Simulation summary

According to vdW-DF, AgCu2Cl4 [P-42m] has a density of states within about 0.4 eV of the Fermi level of 1.243 states/eV per atom.
At the r²SCAN level, Br substituting for Se (next to 1 Ag and 3 Cr) in Cr4AgZnSe8 [I-4m2] (1 in 16) shows a density of states within about 0.4 eV of the Fermi level of 0.239 states/eV per atom, a spin polarisation near the Fermi level of 53.84 %, a net spin moment of the cell of 23.12 μB and a largest spin moment on one atom of 3.057 μB.
At the PBEsol level, CsPdBr3 [C2/m] shows a volume of 36 Å³/atom.
At the rev-vdW-DF2 level, Hf3TaSe8 [P-3m1] shows a density of states within about 0.4 eV of the Fermi level of 0.249 states/eV per atom.
According to rVV10, a Te(Nb)× center in ZrNbTe4 [C2/m] (36-atom supercell, referenced to the pure elements) has a formation energy of 1.9 eV.
According to HISS, the (10-10) La2Rh3Ge surface [P6_3/mmc] (film 9.7 angstroms in thickness) has a work function of 2.8 eV.
According to r²SCAN, a Cd(In) center (site 2 of 5) in In5GaP3As3 [Pm] (1/10 substitution) has a substitution energy of 0.9 eV.
At the HSE06 level, the (11-20) surface of Sc2CuGa3 [P3m1] (4.2 Å film) shows a calculated band gap of 0.0 eV.
At the optB88-vdW level, Pb substituting for Al in B2 CoAl [Pm-3m] (1 in 16) shows a density of states within about 0.4 eV of the Fermi level of 0.590 states/eV per atom.
According to HSE06, TiNi5Cu2 [I4/mmm] has a density of states within about 0.4 eV of the Fermi level of 0.365 states/eV per atom.
According to PBEsol, Ga substituting for Ge (next to 1 C) in Ge2Si3C5 [P1] (1 in 8) has a density of states within about 0.4 eV of the Fermi level of 0.092 states/eV per atom.
At the HSE06 level, Ag2ZnSiS2Se2 [P1] shows a calculated band gap of 1.9 eV.